Simulation summary

When Cd3Hg2S4Te (Imm2) is calculated with DFT (LDA) (remark: doubtful: it includes the strain energy of another functional's geometry), the formation enthalpy is -0.4 eV/atom.
We ran DFT-r2SCAN on InAl4Sb3As2 (R3m) (with the lattice vectors of GaAl4Sb3As2) (remark: without LO-TO splitting) and found that its highest optical phonon frequency at Γ is 382 cm⁻¹.
When CsCdSbCl6 (P312) is calculated with DFT-PBEsol, the calculated energy band gap is 3.4 eV.
When In4SSe (C2/m) is calculated with DFT-PBEsol, the lowest Γ-point phonon frequency excluding acoustic modes (imaginary reported as negative) is 36.59 cm⁻¹.